Simulation summary

Crystal & Symmetry & Case & Theory & Remark & Result \\
\hline
amorphous oxide of Ga and Zn in the atomic ratio 1:5 & - & Ga atom (bonded to 4 O; 3.16 Å from the defect) at an O vacancy (charge 0; the missing O was bonded to 1 Ga and 3 Zn; nearest metals Zn at 1.6 Å, Ga at 1.6 Å, Zn at 2.4 Å, Zn at 2.4 Å and Ga at 3.2 Å) & LAK on r2SCAN geometries & such values missed their lab check; a learned potential made the glass & quadrupole coupling C_Q of ⁷¹Ga 15.0 MHz \\
reaction MoOCl4* + Si* -> MoOCl3* + SiCl* on silicon-terminated Mo3Si(110) precovered with 8.9 Si/nm² & - & cell cross-section 1.35 nm^2 & harmonic transition-state theory on r2SCAN+rVV10//rev-vdW-DF2 & the same calculation in rev-vdW-DF2 missed its lab check on clean surfaces' barriers; an adsorbed state may be short-lived; it may split as it lands; only an estimate, as no saddle converged; may be too fast, as any rise to the separated fragments isn't counted & log10 of the forward rate constant in s⁻¹ (200 °C, per site at unit coverages) 11.2; log10 of the forward rate constant in s⁻¹ (300 °C, per site at unit coverages) 11.5; log10 of the forward rate constant in s⁻¹ (400 °C, per site at unit coverages) 11.8 \\
monoclinic HfO2 & P21/c & S on O's site next to Ta on Hf's site, in its lowest form at each charge & HSE06 & not checked against measurements & lowest principal value of the elastic dipole (positive if it expands the crystal) (charge +1, Fermi level at the valence band top) -5.5 eV; middle principal value of the elastic dipole (positive if it expands the crystal) (charge +1, Fermi level at the valence band top) 2.3 eV; highest principal value of the elastic dipole (positive if it expands the crystal) (charge +1, Fermi level at the valence band top) 18.1 eV \\
Mn_4 cluster on α-cristobalite SiO2(101) (2.4 OSiMe3/nm², 2.4 OH/nm²) & - & energetically preferred 3D or upright adsorption geometry & r2SCAN+rVV10 & may include a change of the surface itself; an atom lies within the surface; its magnetic state differs between methods & shortest Mn-Mn distance within the cluster 2.70 Å; shortest distance to a surface O atom 2.31 Å; net Bader charge on the cluster 0.24 e; net Hirshfeld spin moment on the cluster 19.5 μB; adhesion energy against the free cluster frozen in this shape (positive if bound) 0.54 eV \\
clean β-Ga2O3(010) slab & - & reacted BCl3 (split into BCl2 (on Ga and O) and Cl (on Ga)), at a coverage of 0.73/nm² & r2SCAN on r2SCAN+rVV10 geometries & the surface is metastable, as it has a lower form; other products may be lower & shift of the vacuum level by the adsorbate (relative to the adsorbate-free surface) 0.15 eV \\
amorphous In-Ga-Zn-O (In:Ga:Zn = 5:1:3) & - & In atom (bonded to 6 O at 2.04 to 2.41 Å), quenched structure 5, no defects & r2SCAN with semicore states & such values missed their lab check, which had only other elements; a learned potential made the glass & quadrupole coupling C_Q of ¹¹⁵In 308 MHz \\
second intermediate along the pathway by which HBr breaks the In–P bond of In(OH)2(H2O)-PH2 (a cluster representing InP) in water & - & 3 further explicit waters, etchant at 1 mol/L, its parts already together, a path on which the metal first binds the new group; at this point: with the bond whole and a new group other than water on the metal & B3LYP-D4/C-PCM & - & In-P distance (bond to the leaving group) 2.767 Å; In-Br distance (new bond) 2.590 Å; angle between the new bond and the bond to the leaving group 90 degrees \\
4H-SiC & - & Ga-B pair (Ga_Si–B_C), 4H polytype, charge -1, spin 1/2, on the hexagonal site of Si and the quasi-cubic site of C, about Cs symmetry, nucleus: Ga with 3 C at 1.98 Å and 1 B at 2.12 Å, part of the defect, 2.12 Å from the atom with the most spin & DD-PBE0 on HSE06 geometries & - & quadrupole coupling eQVzz/h of ⁶⁹Ga 35.7 MHz; net spin on the atom (in its Voronoi cell) 0.144 electrons \\
zinc-blende GaP & F-43m & Sn on P's site, charge -1 & r2SCAN + T-matrix & not checked against measurements; the defect's scattering is probably a little low; a charged defect's resonance can depend on the cell's size & lowest resonant phonon-scattering frequency (sharp or broad, from the scattering phase shifts) 2.3 THz \\
diamond cubic Si & - & Se-S pair (Se_Si–S_Si), charge +1, spin 1/2, about C3v symmetry, nucleus: Si with 3 Si at 2.33 to 2.35 Å and 1 Se at 2.41 Å, 4.77 Å from the atom with the most spin, mean of 3 alike & HSE06 & probably depends on the cell's size; sensitive to the k-mesh; the isotropic part lacks core polarization & principal ²⁹Si hyperfine value (smallest in size) -7.16 MHz; principal ²⁹Si hyperfine value (middle in size) -7.17 MHz; principal ²⁹Si hyperfine value (largest in size) -20.7 MHz \\
the aqueous cleavage of the Si-Si bond of Si(OH)2-Si on an edge of a ten-atom cage cut from silicon and capped with H, as on a (100) face (a cluster model of silicon) by water (helped by H3PO4) & - & 3 further explicit waters, etchant at 1 mol/L, associative path & LC-ωPBE-D3(BJ)/SMD//B3LYP-D4 & this method missed its lab check & Gibbs energy barrier at 25 °C (largest rise from the reactants or any minimum reached first) 99.0 kJ/mol; log10 of the Eyring rate per bond in s⁻¹ (25 °C, 1 mol/L of etchant) -4.6 \\
amorphous oxide of In and Zn in the atomic ratio 5:1 & - & O atom (bonded to 3 In and 1 Zn; 3.03 Å from the defect) at an O vacancy holding two H (charge 0; as two H on metals; the missing O was bonded to 3 In; nearest metals In at 1.8 Å, In at 2.3 Å, In at 2.4 Å, In at 3.1 Å and In at 3.3 Å) & HSE06 on r2SCAN geometries & such values missed their lab check; a learned potential made the glass & quadrupole coupling C_Q of ¹⁷O 2.06 MHz \\